Calculated properties

[HSE06 on r2SCAN geometries] amorphous In-Ga-Zn oxide (In:Ga:Zn = 1:4:1), Ga atom (bonded to 6 O; 2.51 Å from the defect) at interstitial H (charge +1; as a hydroxyl; nearest metals Ga at 2.4 Å, Ga at 2.5 Å, Ga at 2.6 Å, Ga at 2.6 Å and In at 2.7 Å) (remark: such values missed their lab check; a learned potential made the glass): NQCC C_Q for Ga-71 = -12.5 MHz
[LAK on r2SCAN geometries] amorphous In-Ga-Zn oxide (In:Ga:Zn = 4:1:1), Ga atom (bonded to 4 O; to 6 O without the defect; 2.14 Å from the defect) at an O vacancy holding one H (charge +1; as H on metal; the missing O was bonded to 2 In, 1 Ga and 1 Zn; nearest metals In at 2.1 Å, Ga at 2.1 Å, In at 2.2 Å, Zn at 2.4 Å and Zn at 3.4 Å) (remark: such values missed their lab check; a learned potential made the glass): NQCC C_Q for Ga-71 = -25.5 MHz
[r2SCAN with semicore states] amorphous Ga2O3, Ga atom (bonded to 4 O at 1.80 to 1.86 Å), defect-free, quenched sample 2 (remark: such values missed their lab check; a learned potential made the glass): NQCC C_Q for Ga-71 = 12.5 MHz
[r²SCAN] amorphous InGaZnO4 cooled from the melt at 3 K/ps, Ga atom (bonded to 4 O; 3.84 Å from the defect) at an O vacancy holding one H (charge +1; as H on metal; the missing O was bonded to 1 In, 1 Ga and 2 Zn; nearest metals Zn at 1.8 Å, In at 2.2 Å, Zn at 2.3 Å, Zn at 3.0 Å and Ga at 3.1 Å) (remark: such values missed their lab check; a learned potential made the glass): NQCC C_Q for Ga-71 = 7.4 MHz, η (EFG) = 0.40
[r2SCAN with semicore states] amorphous InGaZnO_x (In/Ga/Zn molar ratio 2/2/1), Ga atom (bonded to 5 O at 1.88 to 2.05 Å), defect-free, quenched sample 1 (remark: such values missed their lab check; a learned potential made the glass; the sign means little, as η is near 1): NQCC C_Q for Ga-71 = -26.9 MHz
[LAK on r2SCAN geometries] amorphous In-Ga-Zn oxide (In:Ga:Zn = 1:3:2), Ga atom (bonded to 4 O; 3.61 Å from the defect) at an O vacancy (charge +2; the missing O was bonded to 2 In, 1 Ga and 1 Zn; nearest metals In at 2.1 Å, Ga at 2.2 Å, Zn at 2.5 Å, Zn at 3.6 Å and In at 3.6 Å) (remark: such values missed their lab check; a learned potential made the glass): NQCC C_Q for Ga-71 = 9.5 MHz
[r²SCAN] amorphous indium-gallium oxide (2:1 In:Ga), Ga atom (bonded to 4 O; 3.02 Å from the defect) at interstitial H (charge +1; as a hydroxyl; nearest metals Ga at 2.4 Å, In at 2.7 Å, Ga at 2.8 Å, Ga at 3.0 Å and In at 3.2 Å) (remark: such values missed their lab check; a learned potential made the glass): NQCC C_Q for Ga-71 = 10.3 MHz, η (EFG) = 0.82
[LAK on r2SCAN geometries] amorphous gallium-zinc oxide (2:1 Ga:Zn), Ga atom (bonded to 4 O; 3.64 Å from the defect) at interstitial H (charge -1; as a hydroxyl; nearest metals Ga at 2.5 Å, Ga at 2.5 Å, Zn at 2.6 Å, Zn at 2.7 Å and Ga at 3.1 Å) (remark: such values missed their lab check; a learned potential made the glass; metals trap two of the electrons, and in HSE06 such forms are almost never as stable as charge +1; includes a lasting rearrangement of the glass): NQCC C_Q for Ga-71 = -18.8 MHz
[r2SCAN with semicore states] amorphous indium-gallium oxide (1:1 In:Ga), Ga atom (bonded to 4 O at 1.83 to 1.87 Å) (the lower in coupling of 2 such), defect-free, quenched sample 3 (remark: such values missed their lab check; a learned potential made the glass): NQCC C_Q for Ga-71 = -3.9 MHz
[LAK on r2SCAN geometries] amorphous InGaZnO_x (In/Ga/Zn molar ratio 2/1/1), Ga atom (bonded to 4 O; 3.13 Å from the defect) at interstitial H (charge +1; as a hydroxyl; nearest metals In at 2.6 Å, In at 2.8 Å, Ga at 2.8 Å, In at 2.9 Å and Ga at 3.1 Å) (remark: such values missed their lab check; a learned potential made the glass): NQCC C_Q for Ga-71 = 18.4 MHz
[r²SCAN] amorphous InGaZnO_x (In/Ga/Zn molar ratio 1/2/1), Ga atom (bonded to 4 O at 1.86 to 1.87 Å), defect-free, quenched sample 4 (remark: such values missed their lab check; a learned potential made the glass): NQCC C_Q for Ga-71 = -4.9 MHz, η (EFG) = 0.28
[r²SCAN] amorphous InGaZnO_x (In/Ga/Zn molar ratio 10/1/1), Ga atom (bonded to 4 O; 3.64 Å from the defect) at interstitial H (charge +1; as a hydroxyl; nearest metals In at 2.5 Å, In at 2.7 Å, Zn at 2.7 Å, In at 2.9 Å and In at 3.1 Å) (remark: such values missed their lab check; a learned potential made the glass; the sign means little, as η is near 1): NQCC C_Q for Ga-71 = -13.9 MHz, η (EFG) = 0.96
[HSE06 on r2SCAN geometries] amorphous indium-gallium oxide (1:2 In:Ga), Ga atom (bonded to 5 O; 3.95 Å from the defect) at an O vacancy (charge 0; the missing O was bonded to 2 In and 2 Ga; nearest metals Ga at 1.5 Å, In at 1.9 Å, In at 2.3 Å, Ga at 2.5 Å and Ga at 3.4 Å) (remark: such values missed their lab check; a learned potential made the glass): NQCC C_Q for Ga-71 = 14.6 MHz
[r²SCAN] amorphous In-Ga-Zn oxide (In:Ga:Zn = 5:1:3), Ga atom (bonded to 5 O; 3.85 Å from the defect) at an O vacancy (charge +2; the missing O was bonded to 1 Ga and 2 Zn; nearest metals Zn at 2.4 Å, Ga at 2.5 Å, Zn at 2.7 Å, Zn at 3.0 Å and Zn at 3.4 Å) (remark: such values missed their lab check; a learned potential made the glass; includes a lasting rearrangement of the glass): NQCC C_Q for Ga-71 = -28.4 MHz, η (EFG) = 0.32
[HSE06 on r2SCAN geometries] amorphous gallium-zinc oxide (1:2 Ga:Zn), Ga atom (bonded to 4 O at 1.83 to 1.88 Å) (the highest in coupling of 3 such), defect-free, quenched sample 2 (remark: such values missed their lab check; a learned potential made the glass): NQCC C_Q for Ga-71 = 20.7 MHz
[HSE06 on r2SCAN geometries] amorphous In-Ga-Zn oxide (In:Ga:Zn = 2:3:1), Ga atom (bonded to 4 O at 1.89 Å), defect-free, quenched sample 1 (remark: such values missed their lab check; a learned potential made the glass): NQCC C_Q for Ga-71 = -21.5 MHz
[HSE06 on r2SCAN geometries] amorphous indium-gallium oxide (1:5 In:Ga), Ga atom (bonded to 4 O at 1.83 to 1.89 Å) (the highest in coupling of 3 such), defect-free, quenched sample 1 (remark: such values missed their lab check; a learned potential made the glass): NQCC C_Q for Ga-71 = 18.2 MHz
[r²SCAN] amorphous gallium-zinc oxide (1:1 Ga:Zn), Ga atom (bonded to 4 O; to 5 O without the defect; 3.67 Å from the defect) at interstitial H (charge +1; as a hydroxyl; nearest metals Zn at 2.4 Å, Zn at 2.4 Å, Zn at 2.5 Å, Ga at 2.6 Å and Ga at 2.7 Å) (remark: such values missed their lab check; a learned potential made the glass; includes a lasting rearrangement of the glass): NQCC C_Q for Ga-71 = 10.9 MHz, η (EFG) = 0.77
[r²SCAN] amorphous InGaZnO_x (In/Ga/Zn molar ratio 1/1/2), Ga atom (bonded to 3 O and 1 H; to 4 O without the defect; 1.76 Å from the defect) at an O vacancy holding one H (charge +1; as H on metal; the missing O was bonded to 2 Ga and 1 Zn; nearest metals Ga at 1.8 Å, Ga at 2.1 Å, Ga at 3.2 Å, Zn at 3.4 Å and Zn at 3.4 Å) (remark: such values missed their lab check; a learned potential made the glass; includes a lasting rearrangement of the glass): NQCC C_Q for Ga-71 = 24.7 MHz, η (EFG) = 0.84
[r2SCAN with semicore states] amorphous indium-gallium oxide (3:1 In:Ga), Ga atom (bonded to 5 O at 1.92 to 2.10 Å), defect-free, quenched sample 4 (remark: such values missed their lab check; a learned potential made the glass): NQCC C_Q for Ga-71 = 12.5 MHz